According to r2SCAN+DMFT at 600 K, paramagnetic, Sr₅Mo₃O₁₂ (P2₁/c) (double counting: following, bands: r2scan, kelvin: 600) has a paramagnetic DMFT band gap of 0.0 eV and a largest instantaneous local magnetic moment along one axis from DMFT of 1.70 μ_B.

According to r2SCAN meta-GGA, YPt₇In₂ (I4/mmm) has a shear elastic modulus of 47.6 GPa and a modulus of elasticity of 130 GPa.